Simulation summary

Task: estimate the scalar-relativistic PBE0 result for an isolated pair of neutral N and Br atoms (lowest electronic state found, head-on collision, by centre-of-mass energy) (remark: not checked against measurements).
Answer: distance of closest approach at 1000 eV 0.3986 Å and distance of closest approach at 3000 eV 0.2518 Å

Q: What does scalar-relativistic CCSD(T) give for an isolated pair of neutral Cu and Pd atoms (lowest electronic state found, head-on collision, by centre-of-mass energy) (remark: not checked against measurements; less sure, as one determinant describes the pair poorly)?
A: The distance of closest approach at 1 eV is 1.838 Å, the distance of closest approach at 3 eV is 1.725 Å and the distance of closest approach at 30 eV is 1.321 Å.

Task: estimate the scalar-relativistic r2SCAN result for an isolated pair of neutral W and Tl atoms (lowest electronic state found, head-on collision, by centre-of-mass energy) (remark: not checked against measurements; lacks spin-orbit coupling, which matters here).
Answer: distance of closest approach at 1 eV 2.204 Å, distance of closest approach at 3 eV 2.068 Å, distance of closest approach at 10 eV 1.835 Å, distance of closest approach at 30 eV 1.578 Å and distance of closest approach at 100 eV 1.283 Å

Q: What does scalar-relativistic MP2 give for an isolated pair of neutral C and Si atoms (lowest electronic state found, head-on collision, by centre-of-mass energy) (remark: not checked against measurements)?
A: The distance of closest approach at 30 eV is 0.930 Å, the distance of closest approach at 100 eV is 0.667 Å, the distance of closest approach at 300 eV is 0.4644 Å, the distance of closest approach at 1000 eV is 0.2886 Å and the distance of closest approach at 3000 eV is 0.1603 Å.

Task: estimate the scalar-relativistic MP2 result for an isolated system of one neutral silicon atom and one neutral cadmium atom (lowest electronic state found, head-on collision, by centre-of-mass energy) (remark: not checked against measurements).
Answer: distance of closest approach at 1000 eV 0.539 Å and distance of closest approach at 3000 eV 0.3667 Å

Q: What does scalar-relativistic MP2 give for an isolated system of one neutral calcium atom and one neutral rubidium atom (lowest electronic state found, head-on collision, by centre-of-mass energy) (remark: not checked against measurements)?
A: The distance of closest approach at 1 eV is 3.006 Å, the distance of closest approach at 3 eV is 2.409 Å, the distance of closest approach at 10 eV is 1.851 Å, the distance of closest approach at 30 eV is 1.465 Å, the distance of closest approach at 100 eV is 1.100 Å and the distance of closest approach at 300 eV is 0.816 Å.

Q: What does scalar-relativistic LDA give for an isolated pair of neutral Ca and Se atoms (lowest electronic state found, head-on collision, by centre-of-mass energy) (remark: not checked against measurements)?
A: The distance of closest approach at 1 eV is 1.797 Å, the distance of closest approach at 3 eV is 1.726 Å, the distance of closest approach at 10 eV is 1.563 Å, the distance of closest approach at 30 eV is 1.318 Å, the distance of closest approach at 100 eV is 1.035 Å and the distance of closest approach at 300 eV is 0.776 Å.

Task: estimate the scalar-relativistic PBE0 result for an isolated pair of neutral Pd and Lu atoms (lowest electronic state found, head-on collision, by centre-of-mass energy) (remark: not checked against measurements).
Answer: distance of closest approach at 1 eV 1.800 Å, distance of closest approach at 3 eV 1.730 Å, distance of closest approach at 10 eV 1.587 Å, distance of closest approach at 30 eV 1.400 Å, distance of closest approach at 100 eV 1.159 Å and distance of closest approach at 300 eV 0.938 Å